DFT results

[r2SCAN meta-GGA] CdZnS2 [I-42d]: rms displacement at 298 K (Cd, c) = 0.123 Å, rms displacement at 298 K (Cd, perpendicular to c) = 0.118 Å, rms displacement at 298 K (Zn, c) = 0.108 Å, rms displacement at 298 K (Zn, perpendicular to c) = 0.111 Å, rms displacement at 298 K (S, c) = 0.101 Å, rms displacement at 298 K (S, perpendicular to c) = 0.100 Å
[HSE06 with spin–orbit coupling] BeZnSi₂As₄ [I4̄], negative charge carriers (e⁻): Seebeck coefficient at 900 K (doping 1e+18 per cm³) = -652 μV/K, Seebeck coefficient at 900 K (doping 1e+19 per cm³) = -454 μV/K, Seebeck coefficient at 900 K (doping 1e+20 per cm³) = -262 μV/K, Seebeck coefficient at 900 K (doping 1e+21 per cm³) = -110 μV/K
[r2SCAN meta-GGA] Cu2GeS3 [Cmc21]: vibrational free energy (50 K) = 38 meV/atom, vibrational free energy (100 K) = 35 meV/atom, vibrational free energy (200 K) = 18 meV/atom, vibrational free energy (298 K) = -9 meV/atom, vibrational free energy (600 K) = -132 meV/atom, vibrational free energy (1000 K) = -355 meV/atom
[DFT (PBEsol)] L10 MnAl: plasma energy (carriers by spin, each) = 3.0 eV, states at Fermi level (carriers by spin, each) = 0.23 per eV per atom, electron phonon coupling lambda (carriers by spin, each) = 0.27, transport electron phonon coupling (carriers by spin, each) = 0.29